Computed values

Nb5WCr4 in P4/mmm, no. 123 by PBEsol → computed band gap E_g 0.00 eV
Ga5N4P in I-4m2, no. 119, +1% (001) biaxial strain by r2SCAN → (001) out-of-plane strain -1.173 %
Tl2LiMnH6 in P-3m1 by LDA → lowest zone-centre optic mode frequency (negative when imaginary) -115.1 cm⁻¹
Cs2YScTe4 in P-3m1, no. 164 by vdW-DF3-opt2 → directionally averaged hole effective mass (harmonic mean) 0.398 mₑ
FeNiSb in P-62m, no. 189 by BEEF-vdW (remark: not the ground state) → volume 15.5 Å^3/atom
HfCr3C2N2 in C2/m, no. 12 by r2SCAN → lattice constant a 11.56 angstrom, unit cell dimension b 2.867 angstrom, unit-cell edge length c 4.910 angstrom, D_calc 8.656 g/cm3, mean NN distance 2.046 angstrom, β angle of the conventional unit cell 114.3 °
Ca3MgMo4O16 in C2, no. 5, under +4.5% shear between [001] and [010] by PBEsol → energy relative to the unstrained structure -0.459 meV atom⁻¹, shear component of the stress tensor -0.035 GPa
PbZn5Se6 in P3m1 by SevenNet-0 (machine-learned potential) → formation enthalpy -0.66 eV/atom